First-principles data

* monoclinic ReKCs₄O₆ [C2/m]: r²SCAN electron occupation of the 5p subshell per cesium atom 5.9, centre of gravity of the occupied Cs 5p states with respect to the top of the valence band -7.77 eV, electron occupation of the 3p subshell per potassium atom 6.0, centre of gravity of the occupied K 3p states with respect to the top of the valence band -13.28 eV, electron occupation of the 5d subshell per rhenium atom 3.8, centre of gravity of the occupied Re 5d states with respect to the top of the valence band -4.11 eV
* orthorhombic AlAgF₅ [Immm]: r²SCAN electron occupation of the 4d subshell per silver atom 9.2, centre of gravity of the occupied Ag 4d states with respect to the top of the valence band -2.30 eV, electron occupation of the 3p subshell per aluminum atom 0.5, centre of gravity of the occupied Al 3p states with respect to the top of the valence band -4.68 eV, electron occupation of the 2p subshell per fluorine atom 5.7, centre of gravity of the occupied F 2p states with respect to the top of the valence band -3.27 eV
* orthorhombic AlV₅C₂ [Immm]: r²SCAN electron occupation of the 3d subshell per vanadium atom 3.9, occupied V 3d band centre relative to E_F -2.21 eV, electron occupation of the 3p subshell per aluminum atom 2.5, occupied Al 3p band centre relative to E_F -2.91 eV, electron occupation of the 2p subshell per carbon atom 3.4, occupied C 2p band centre relative to E_F -4.37 eV
* orthorhombic Al₂ZnAgSr [Imm2]: r²SCAN electron occupation of the 4d subshell per silver atom 9.8, occupied Ag 4d band centre relative to E_F -5.19 eV, electron occupation of the 3d subshell per zinc atom 10, occupied Zn 3d band centre relative to E_F -7.43 eV, electron occupation of the 3p subshell per aluminum atom 2.8, occupied Al 3p band centre relative to E_F -2.47 eV